Calculations on Ag5InSn [P4/mmm] with DFT-r2SCAN yield an unscreened plasma frequency of 7.47 eV, a vF,rms of 11.6 ×10⁵ m/s, an electrical resistivity times electron MFP of 10.5 ×10⁻¹⁶ Ω m², a plasma frequency along the direction where it is lowest of 7.41 eV, a plasma frequency along the direction where it is highest of 7.59 eV and a ρλ product along the best axis of 10.3 ×10⁻¹⁶ Ω m².

With r2SCAN+rVV10, we obtain for Y4BiSb2As [P2/m] an occupation n_4d per Y atom of 2.0, an occupation n_6s per Bi atom of 1.6, a barycentre of the filled part of the Bi 6s band referenced to the Fermi energy of -10.89 eV, an occupation n_6p per Bi atom of 3.8, a barycentre of the filled part of the Bi 6p band referenced to the Fermi energy of -2.25 eV and an occupation n_5s per Sb atom of 1.5.

With r2SCAN+rVV10 shifted to the HSE06 gap, we obtain for C10H10N4O2 [P-1] a theoretical energy difference ΔE (absorption onset minus band gap) of 0.04 eV, an energy at which direct absorption first reaches 10 per micrometre of 3.27 eV, an absorption coefficient at 589 nm from direct transitions of 0.00 per μm and an ideal solar cell efficiency η (thickness L = 0.5 μm, direct absorption) of 2.6 %.

With DFT-r2SCAN, we obtain for TaSi [P213] a theoretical bandgap of 0.00 eV.

Calculations on ordered Rb3As0.5P0.5 [P-6m2] with r2SCAN+rVV10 yield a valence-band separation Ev1 − Ev2 of 0.01 eV.

Calculations on Hf2ZrNbN [P4/mmm] with DFT-r2SCAN yield an unscreened plasma frequency of 4.62 eV, a vF,rms of 5.19 ×10⁵ m/s, an electrical resistivity times electron MFP of 12.0 ×10⁻¹⁶ Ω m², a plasma frequency along the direction where it is lowest of 4.48 eV, a plasma frequency along the direction where it is highest of 4.69 eV and a ρλ product along the best axis of 11.8 ×10⁻¹⁶ Ω m².

With DFT-r2SCAN, we obtain for CaMg2Au2In2 [R-3m] a bulk modulus K of 53 GPa.

Calculations on NiPS4 [P-1] with r2SCAN+rVV10 yield an average Ni Bader charge of 0.75 e, an average P Bader charge of 1.65 e and an average S Bader charge of -0.60 e.

With DFT-r2SCAN, we obtain for Mg6CuGa [I4/mmm] an unscreened plasma frequency of 7.04 eV, a vF,rms of 10.4 ×10⁵ m/s, an electrical resistivity times electron MFP of 10.7 ×10⁻¹⁶ Ω m², a plasma frequency along the direction where it is lowest of 6.93 eV, a plasma frequency along the direction where it is highest of 7.25 eV and a ρλ product along the best axis of 10.2 ×10⁻¹⁶ Ω m².

With r2SCAN+U, we obtain for CaMn2HfO6 [R3] a minimum Mn–O interatomic distance of 1.91 Å, a minimum Hf–O interatomic distance of 2.06 Å and a minimum Ca–O interatomic distance of 2.29 Å.

With DFT-r2SCAN, we obtain for RbPb2P5O15 [Pc] a formation energy of -2.24 eV per atom.

Calculations on Zr2CuAl2 [C2/m] with DFT-r2SCAN yield a reflectivity (450 nm) of 43 %, a reflectivity (550 nm) of 46 %, a reflectivity (633 nm) of 52 % and a reflectivity (650 nm) of 54 %.

Calculations on CsAtO3 [R3m] with r2SCAN shifted to the HSE06 gap yield a refractive index in the long-wavelength limit of 2.10, a high-frequency relative permittivity of 4.40, a refractive index at 589 nm of 2.19, a double refraction at long wavelengths of 0.170, a birefringence value (Δn) at λ = 589 nm of 0.208 and an Abbe number (νd) of 14.

Calculations on Ti2GaAl2 [P4/m] with DFT-r2SCAN yield a Re εr at 633 nm wavelength of 0.95 and an optical dielectric constant (imaginary part, 633 nm) of 19.

With DFT-r2SCAN, we obtain for EuIn2Pb [P4/mmm] a D(EF) with spin-orbit interaction of 0.61 per eV per atom.

With DFT-r2SCAN, we obtain for NiRh6Pt5 [Immm] a formation energy of -0.02 eV per atom.